wurtzite beryllium monoxide, nearest-neighbor V_O–Hᵢ pair, in the q = -1 charge state; DFT (r2SCAN); Be Bader charge (mean of 2 atoms, 1.2 Å from defect centre): 1.67 e; QTAIM charge on one Be atom 2.2 Å away from the defect center (3rd highest of the 3 different values there): 0.96 e; net Bader charge on a single Be atom 2.2 Å from the defect centre, 2nd highest in value among 3 inequivalent sites there: 1.22 e; q_Bader(Be) for one atom at 2.2 Å from the defect center (maximum over the 3 site types there): 1.73 e; O Bader charge (mean of 4 atoms, 2.3 Å from defect centre): -1.72 e; Q_Be (Bader, single atom at r = 2.4 Å from the defect centre): 1.72 e
added Be atom in a-SiO₂, net charge +1, mean of per-cell minimum-energy sites; DFT (r2SCAN) (remark: a learned potential made the glass; charge or spin leaves the guest in some cells); atoms-in-molecules (AIM) charge on Be: 1.77 e; spin moment of the whole cell (N↑ − N↓): 1 Bohr magnetons